{"compound": "Rh3ZnAl2", "space_group": "P-3m1", "method": "r2SCAN", "net spin moment [μ_B/atom]": 0.00}
{"compound": "CaPbB2O6", "space_group": "#148", "method": "r2SCAN", "net spin moment [μ_B/atom]": 0.00}
{"compound": "Zn3Hf3N", "space_group": "#227", "method": "revTPSS", "net spin moment [μ_B/atom]": 0.00}
{"compound": "Ti3Ge2", "space_group": "#127", "method": "r2SCAN", "remark": "the magnetic order is undecided", "net spin moment [μ_B/atom]": 0.00}
{"compound": "CsErZnTe3", "space_group": "Cmcm", "method": "r2SCAN+rVV10", "remark": "4f moments left out", "net spin moment [μ_B/atom]": 0.00}
{"compound": "WTiCa2O6", "space_group": "#14", "method": "r2SCANh", "net spin moment [μ_B/atom]": 0.00}
{"compound": "Na2TlGdCl6", "space_group": "P21", "method": "r2SCAN", "remark": "the magnetic order is undecided", "net spin moment [μ_B/atom]": 0.70}
{"compound": "BeZn4S5", "space_group": "#82", "method": "r2SCAN+rVV10", "net spin moment [μ_B/atom]": 0.00}
{"compound": "Rh5W", "space_group": "#65", "method": "revTPSS", "net spin moment [μ_B/atom]": 0.00}
{"compound": "ScAuS2", "space_group": "#166", "method": "r2SCAN", "net spin moment [μ_B/atom]": 0.00}
{"compound": "RuHg12Mg3S16", "space_group": "#217", "method": "r2SCANh", "net spin moment [μ_B/atom]": 0.12}
{"compound": "Zn7YbSm16Sb32", "space_group": "#121", "method": "r2SCAN+rVV10", "remark": "4f moments left out; the magnetic order is undecided", "net spin moment [μ_B/atom]": 0.00}
{"compound": "Mn3NbP6O24", "space_group": "#146", "method": "r2SCAN", "remark": "the magnetic order is undecided", "net spin moment [μ_B/atom]": 0.06}
{"compound": "V4SiC2", "space_group": "#63", "method": "PBEsol", "net spin moment [μ_B/atom]": 0.00}
{"compound": "CdAg2GeTeSe3", "space_group": "#8", "method": "r2SCAN+rVV10", "net spin moment [μ_B/atom]": 0.00}
{"compound": "CaRh", "space_group": "Cmcm", "method": "r2SCAN", "remark": "the magnetic order is undecided", "net spin moment [μ_B/atom]": 0.00}
{"compound": "Ca2Na3SbS6", "space_group": "#12", "method": "r2SCAN", "net spin moment [μ_B/atom]": 0.00}
{"compound": "In4PdSr", "space_group": "#63", "method": "r2SCAN", "net spin moment [μ_B/atom]": 0.00}
{"compound": "GaTa3C", "space_group": "#63", "method": "revTPSS", "net spin moment [μ_B/atom]": 0.00}
{"compound": "TiNbFe4", "space_group": "P-3m1", "method": "PBEsol", "remark": "the magnetic order is undecided", "net spin moment [μ_B/atom]": 0.00}
{"compound": "CoFe4Th", "space_group": "#187", "method": "r2SCAN", "net spin moment [μ_B/atom]": 1.81}
{"compound": "Bi2Ge3Te6", "space_group": "#160", "method": "r2SCAN+rVV10", "net spin moment [μ_B/atom]": 0.00}
{"compound": "SrRuSi", "space_group": "P4/nmm", "method": "r2SCAN", "net spin moment [μ_B/atom]": 0.00}
{"compound": "Sn2Ni3Y", "space_group": "#189", "method": "r2SCAN", "net spin moment [μ_B/atom]": 0.00}